When the vanadium platinum selenide VPtSe4 (P2/m) (at 1 GPa) is calculated with optB88-vdW, the magnetization M is 0.2 μB per atom. When the strontium lanthanum iron oxide Sr2LaFeO6 (R-3) is calculated with PBE, the cell length a is 5.954 Å, the lattice constant c is 13.93 Å, the D_calc is 5.430 g/cc and the mean nearest-neighbour distance is 2.069 Å. When the indium aluminum oxide InAlO3 (P63/mmc) (with the lattice vectors of InGaO3) is calculated with PET-OMat-S (machine-learned potential), the lowest zone-centre optic mode frequency (negative when imaginary) is 86.50 1/cm. We ran PBE on NaSrLaTeO6 (F-43m) and found that its D_calc is 5.783 g/cc, its mean nearest-neighbour distance is 2.140 Å, its cell length a is 8.160 Å and its average distance from the Na site to its 6 nearest neighbors is 2.156 Å.